Simulation summary

SrMg2InSn [I4mm], +3.6% shear strain between [110] and [001] by DFT (r2SCAN) → mean NN distance 3.003 Å, smallest first-neighbour distance of magnesium 2.898 Å, maximum first-shell Mg–neighbour separation r_max 2.948 Å
Al6P3As2Sb [Pmm2], on the lattice of Ga6P3As2Sb by DFT (r2SCAN) → mean NN distance 2.421 Å, ⟨dNN⟩ (Al site, 4-fold coordination) 2.442 Å
Ir2CuZn4 [Cmmm], on the lattice of Ir2AuZn4 by DFT (r2SCAN) → mean NN distance 2.570 Å, ⟨dNN⟩ (Cu site, 12-fold coordination) 2.728 Å
scandium(III) oxide (Sc2O3) [C2/m], on the lattice of Ga2O3 by DFT (r2SCAN) (remark: doubtful: a control may not isolate what it is meant to, or may not be quite as described) → mean NN distance 1.984 Å, average first-shell bond length around the Sc site 2.049 Å
ordered VGe0.5Si1.5 [Amm2], on the lattice of W2GeSi3 by DFT (r2SCAN) → mean NN distance 2.591 Å, ⟨dNN⟩ (V site, 10-fold coordination) 2.635 Å
alpha-PbO2-type germanium oxide [Pbcn], +1.5% biaxial strain in the (001) plane, other dimensions held by DFT (r2SCAN) → mean NN distance 1.881 Å, smallest first-neighbour distance of oxygen 1.881 Å, maximum first-shell O–neighbour separation r_max 1.963 Å
gallia (Ga2O3) [Pnma], on the lattice of Sc2O3 by DFT (r2SCAN) → mean NN distance 1.871 Å, average first-shell bond length around the Ga site 2.326 Å
ScZr2Si [I-4m2], on the lattice of ScZr2Al by DFT (r2SCAN) → mean NN distance 3.046 Å, ⟨dNN⟩ (Si site, 12-fold coordination) 3.104 Å
ZrMn2 [I4/mmm], on the lattice of VMn2 by DFT (r2SCAN) → mean NN distance 2.385 Å, ⟨dNN⟩ (Zr site, 8-fold coordination) 2.515 Å
LuPt2Si2 [I4/mmm], on the lattice of LuCr2Si2 by DFT (PBEsol) → mean NN distance 2.443 Å, ⟨dNN⟩ (Pt site, 8-fold coordination) 2.556 Å
GdPd2In [Fm-3m], +2% biaxial strain in the (001) plane, other dimensions held by DFT (PBEsol) → mean NN distance 2.953 Å, smallest first-neighbour distance of indium 2.953 Å, maximum first-shell In–neighbour separation r_max 2.953 Å
chalcopyrite zinc silicon nitride, +2% biaxial strain in the (110) plane, other dimensions held by DFT (r2SCAN) → mean NN distance 1.836 Å, smallest first-neighbour distance of silicon 1.762 Å, maximum first-shell Si–neighbour separation r_max 1.768 Å
In3AlNP3 [Cm], +1.8% shear strain between [001] and [010] by DFT (r2SCAN) → mean NN distance 2.300 Å, smallest first-neighbour distance of aluminum 2.095 Å, maximum first-shell Al–neighbour separation r_max 2.466 Å
CaScSe2 [R-3m], on the lattice of CaYSe2 by DFT (r2SCAN) → mean NN distance 2.878 Å, ⟨dNN⟩ (Sc site, 6-fold coordination) 2.840 Å
stannite Cu2HgSiTe4 [I-42m], +1.6% uniaxial strain along [100], other dimensions held by DFT (r2SCAN) → mean NN distance 2.608 Å, smallest first-neighbour distance of copper 2.585 Å, maximum first-shell Cu–neighbour separation r_max 2.588 Å
VPt [P21/m], on the lattice of VNi by DFT (r2SCAN) → mean NN distance 2.479 Å, ⟨dNN⟩ (Pt site, 12-fold coordination) 2.551 Å
Li2MgI4 [Cmmm], on the lattice of Li2CdI4 by DFT (r2SCAN) → mean NN distance 2.969 Å, ⟨dNN⟩ (Mg site, 6-fold coordination) 2.950 Å
CaZnSn [P63/mmc], on the lattice of BaZnSn by DFT (r2SCAN) → mean NN distance 3.033 Å, ⟨dNN⟩ (Ca site, 12-fold coordination) 3.683 Å
CuAgSn [P4/nmm], on the lattice of CuInSn by DFT (r2SCAN) → mean NN distance 2.749 Å, ⟨dNN⟩ (Ag site, 4-fold coordination) 2.765 Å
ordered In0.25Al0.75Se [P63mc], on the lattice of InAl3Te4 by r2SCAN+D3(BJ) → mean NN distance 2.597 Å, ⟨dNN⟩ (Se site, 3-fold coordination) 2.598 Å
Pt [Fm-3m], +1% biaxial strain in the (110) plane, other dimensions held by DFT (r2SCAN) → mean NN distance 2.786 Å, smallest first-neighbour distance of platinum 2.786 Å, maximum first-shell Pt–neighbour separation r_max 2.814 Å
CsKPdH2 [R3m], on the lattice of CsRbPdH2 by hybrid DFT (HSE06) → mean NN distance 2.202 Å, ⟨dNN⟩ (K site, 7-fold coordination) 3.257 Å
CdAg2ZrS4 [I-4], on the lattice of CdAg2TiS4 by DFT (r2SCAN) → mean NN distance 2.440 Å, ⟨dNN⟩ (Zr site, 4-fold coordination) 2.404 Å
Ag2CdGeSe4 [I-42m], on the lattice of Ag2CdSnSe4 by DFT (r2SCAN) → mean NN distance 2.527 Å, ⟨dNN⟩ (Ge site, 4-fold coordination) 2.417 Å